Calculated properties

DFT-HSE06 run on Al1 N1, S_{N} defect, charge 0, spin 1/2, about Cs symmetry, nucleus: Al with 4 N at 1.86 to 1.90 Å, 4.99 Å from the atom with the most spin, mean of 2 alike (remark: the sign means little, as η is near 1) finished: ²⁷Al C_Q = 2.47 MHz, asymmetry parameter η = 0.94
HISS run on rutile (TiO2), F_{O} defect, overall spin moment 0 μB when the defect charge is +1, 1 μB when it is 0 (remark: depends on the cell's size; the host also self-traps holes; such barriers missed their lab check, and real ones can be far lower) finished: classical thermal barrier for hole capture from the 1D configuration-coordinate model, starting charge state 0 = 1.18 eV